Calculated properties

1. β-Si3N4(0001) with 6.0 NH2 and 6.0 NH per nm², C atom (in a molecule with no bond to the surface; bonded to 3 H and O) of intact adsorbed Hf(MeCp)2Me(OMe), coverage 0.67 per nm²: r²SCAN ΔSCF on r²SCAN+rVV10 geometries (remark: its lab check passed, but had no case like this) binding energy Eb of the carbon 1s level with respect to the vacuum level of the surface without adsorbates (calibrated to one measured line) 290.40 eV
2. Mo (Im-3m), adsorbed atomic S on the (110) surface, unreconstructed, with the step along [1-11], on the vicinal (5 4 -1) surface with terraces 11.5 Å wide, one S per 8.1 Å of step, with S in the terrace's middle, bonded to 4 Mo of the terrace: PBEsol (remark: converged only to about 0.04 eV) work function change relative to the clean surface 0.02 eV
3. ZrHfO4 (Pc), Ta on the Hf site, net spin moment: 0 μB for charge +1, 1 μB for charge 0: r2SCAN (remark: such values missed their lab check) lattice relaxation energy in charge state +1, starting from the relaxed structure of charge state 0 0.81 eV, Huang–Rhys factor for lattice relaxation after the charge-state change 0 → +1, evaluated in charge state +1 15, effective phonon energy at charge +1, +1/0 configuration coordinate 46 meV, effective phonon energy at charge 0, +1/0 configuration coordinate 42 meV
4. β-Ga2O3 (C2/m), Ti on Ga's site next to interstitial H, charge +1, at a 6-fold site of Ga, C1 symmetry, local vibrational mode: the highest of 2, mainly a stretch of O-H: PBEsol at r²SCAN's lattice (remark: rough, as the stretch pulls hard on its neighbours) ν_harm 3035 cm⁻¹